SrB2PtO6 (R-3), under biaxial strain of -1.2% in the (0001) plane; r2SCAN meta-GGA; m_e* 2.33 m_e
HfZrO2Se2 (Pmm2), at 6 GPa; rSCAN; V/N 19 A^3/atom
ordered GaP0.8As0.2 (R-3m), at the lattice parameters of In5P4As; r2SCAN+SOC (remark: doubtful); density of states N(E) averaged over approximately E_F ± 0.2 eV 0.418 states/eV per atom
RhSi (C2/m); PET-OMat-S (machine-learned potential); enthalpy of formation -0.7 eV/atom; vs expt.: RhSi (P213): formation enthalpy = -122.17 kJ/mol
Hf4FeZn3 (P4/mmm), ferromagnetic (001) sheets with alternating magnetization; HSE06 hybrid DFT; magnetic moment 0.0 μB per atom
Rh2ZnAuBi8 (I4/mmm); DFT (PBEsol); V/N 26 A^3/atom
Ru2CuAl (P4/mmm); optPBE-vdW (remark: doubtful); average Fermi velocity 3.647 10⁵ m/s
Zr5Tl (P-62m); PET-OMat-S (machine-learned potential); lowest optical phonon frequency at Γ (imaginary shown as negative) 73.94 cm-1
Hf2IrSi2 (C2/m), P = 8 GPa; DFT-LDA; density of states N(E) averaged over approximately E_F ± 0.2 eV 0.467 states/eV per atom
NiVO4 (C2/m); HSE06 hybrid DFT (remark: doubtful: it includes the strain energy of another functional's geometry); enthalpy of formation -1.8 eV/atom
Cr2S3Se (P3m1), +0.5% biaxial strain in the (0001) plane; HSE12; calculated minimum direct band gap 0.853 eV
ZrMo2S8 (P-3m1); DFT-LDA; m_e* 0.73 m_e
trigonal BaSi2 (P-3m1), +0.8% uniaxial strain along [11-20]; SevenNet-l3i5 (machine-learned potential); energy relative to the unstrained structure 0.199 meV/atom; σ_uniaxial (tensile > 0) 0.301 GPa
AgZn2GaS4 (Ama2); HSE06 hybrid DFT; enthalpy of formation -0.7 eV/atom
Cu3Ag3Sn2Sb2 (Pm); DFT (PBEsol); enthalpy of formation 0.1 eV/atom
Mn2Ag2AsS6 (C2); DFT (PBEsol); V/N 18 A^3/atom
Hf2Co3NiSi4 (P-4m2); r2SCAN meta-GGA; density of states N(E) averaged over approximately E_F ± 0.2 eV 0.406 states/eV per atom; spin polarisation near the Fermi level 6.78 %; max. atomic spin moment m_s 0.944 μB
Ti2InN (R-3m); HSE06 hybrid DFT; V/N 14 A^3/atom
ordered AlGaS0.5Se2.5 (P-3m1); r2SCAN+D3(BJ); enthalpy of formation -0.8 eV/atom
FeCo5Al4 (P4/mmm); r2SCAN meta-GGA; enthalpy of formation -0.5 eV/atom
TiMn2Te6 (P-3m1); mBEEF; density of states N(E) averaged over approximately E_F ± 0.2 eV 0.454 states/eV per atom; spin polarisation near the Fermi level 61.81 %; max. atomic spin moment m_s 3.545 μB
Nb2MnAu9 (P4/mmm); PET-OMat-S (machine-learned potential); V/N 18 A^3/atom
TiNb15 (Pm-3m); HISS; lowest optical phonon frequency at Γ (imaginary shown as negative) 64.28 cm-1
BeZn2Se2Te (P3m1), under biaxial strain of +2.25% in the (10-10) plane; DD-r2SCANH; calculated band gap 1.6 eV